First-principles data

At the r2SCAN meta-GGA level, Ca<sub>3</sub>GaP<sub>3</sub> [Cmce, #64] shows a formation energy of -1.18 eV/atom.

According to r2SCAN meta-GGA, sodium monouranate [Cmmm, #65] has a formation energy of -2.76 eV/atom. Measurements on Na2UO4 (rhomb) find a formation enthalpy of -1889.5 kJ/mol (298 K).

According to r2SCAN meta-GGA, La2YPt2AgIn3 [Amm2] has a formation energy of -0.92 eV/atom.

According to r2SCAN meta-GGA, PdAu<sub>4</sub>Zn<sub>3</sub> [I4/mmm, #139] has a formation energy of -0.25 eV/atom.

According to r2SCAN meta-GGA, TiV<sub>2</sub>Mo [P4/mmm, #123] has a formation energy of -0.03 eV/atom.

According to r2SCAN meta-GGA, RhIrPt [I4mm, #107] has a formation energy of 0.01 eV/atom.

At the r2SCAN meta-GGA level, V10Mo [C2/m] shows a formation energy of -0.04 eV/atom.

At the r2SCAN meta-GGA level, anglesite (PbSO4) [Pnma] shows a formation energy of -1.59 eV/atom. As measured, it has a formation enthalpy of -219.9 kcal/mol (BaSO4 type, 298 K).

At the r2SCAN meta-GGA level, Sc<sub>3</sub>Hf [Pmm2, #25] shows a formation energy of 0.04 eV/atom.

At the r2SCAN meta-GGA level, PtCuAuZn [Pmmm, #47] shows a formation energy of -0.32 eV/atom.

According to r2SCAN+rVV10, La<sub>3</sub>SbTe<sub>2</sub> [C2/c, #15] has a formation energy of -1.77 eV/atom.

According to r2SCAN+rVV10, Tl<sub>3</sub>SmY<sub>2</sub>Se<sub>6</sub> [C2/m, #12] has a formation energy of -1.60 eV/atom.